{"compound": "MnNi3La2Si4", "space_group": "P-4m2", "system": "lattice parameters set to La2Ni3MnGe4 values", "method": "HSE06", "remark": "doubtful", "electron spin polarization in an energy window around E_F [%]": -6.16}
{"compound": "Pd8Ru", "space_group": "I4/mmm", "method": "PBEsol", "electron spin polarization in an energy window around E_F [%]": 3.31, "modulus of rigidity (Hill average) [GPa]": 70.25, "Hill-averaged Young's modulus [GPa]": 189.5, "elastic stiffness constant C11 [GPa]": 323.1, "elastic stiffness constant C12 [GPa]": 123.3, "elastic stiffness constant C13 [GPa]": 179.6}